DFT results

antipolar Pbca-Hf$_{0.25}$Zr$_{0.75}$O$_{2}$ with 6.25% of the host cations replaced by silicon (zero pressure, one Zr$_{23}$Hf$_{7}$Si$_{2}$O$_{64}$ SQS) was studied in r2SCAN+rVV10, where its effective coordination of Si atoms equals 4.6, its mean Si bond length equals 1.761 angstrom, its effective coordination of Zr atoms equals 6.7, its mean Zr bond length equals 2.143 angstrom, its effective coordination of Hf atoms equals 6.8 and its mean Hf bond length equals 2.135 angstrom.
orthorhombic antipolar ZrO$_{2}$ (space group No. 61, Pbca) containing silicon on 6.25% and cerium on 6.25% of its cation sites (zero pressure, one Zr$_{28}$Si$_{2}$Ce$_{2}$O$_{64}$ SQS) was studied in r2SCAN+rVV10, where its effective coordination of Si atoms equals 4.3, its mean Si bond length equals 1.719 angstrom, its effective coordination of Zr atoms equals 6.7, its mean Zr bond length equals 2.146 angstrom, its effective coordination of Ce atoms equals 6.7 and its mean Ce bond length equals 2.265 angstrom.
Within r2SCAN+rVV10, cubic rocksalt (B1) Al$_{0.67}$Sc$_{0.33}$N with magnesium and silicon substituting 8.33% and 8.33% of the cations, respectively (zero pressure, one Al$_{24}$Sc$_{16}$Si$_{4}$Mg$_{4}$N$_{48}$ SQS) is found to have an effective coordination of Si atoms of 5.6, a mean Si bond length of 1.967 angstrom, an effective coordination of N atoms of 5.6 and a mean N bond length of 2.086 angstrom.